First-principles data

When the etch step (*Si)2(*SiH)Si(OH) + HF(g) → (*Si)(*SiH)SiF(OH) + *SiH (HF breaking the Si-Si back bond) on Si(100)-(2×1), with one H on each dimer atom (1.18 nm² cell) is calculated with rev-vdW-DF2//r2SCAN+rVV10 (remark: r2SCAN+rVV10 missed its lab check on barriers; a lower path may exist), the energy barrier from the adsorbed reactants to the transition state is 1.69 eV, the transition-state energy relative to the separated reactants is 1.18 eV and the activation energy of the reverse reaction is 1.86 eV. When the reaction O-H* + Ge2H6 → O-GeH2(GeH3)* + H2 on non-crystalline SiO2 with 4.1 surface OH groups per square nanometer (simulation cell cross-section 1.45 nm²) is calculated with HSE06-D3(BJ)//r2SCAN+rVV10 (remark: r2SCAN+rVV10 missed its lab check on barriers; one patch of a glass that a learned potential made; the slab has a lower form), the Ea from the adsorbed state is 1.90 eV and the transition-state energy relative to the separated reactants is 1.19 eV.